DFT results

At the LDA level, Pt$_{2}$S$_{2}$SeSnTe$_{3}$ in Cm, no. 8 (remark: doubtful: it includes the strain energy of another functional's geometry) shows an enthalpy of mixing ΔH$_{mix}$ from the C2/m end members SnPt$_{2}$S$_{2}$Se$_{4}$ and SnPt$_{2}$S$_{2}$Te$_{4}$ of 21.67 meV/atom. At the LDA level, SnPt2S2Te2Se2 in Cm (remark: doubtful: it includes the strain energy of another functional's geometry) shows an enthalpy of mixing ΔH$_{mix}$ from the C2/m end members SnPt$_{2}$S$_{2}$Se$_{4}$ and SnPt$_{2}$S$_{2}$Te$_{4}$ of 12.13 meV/atom.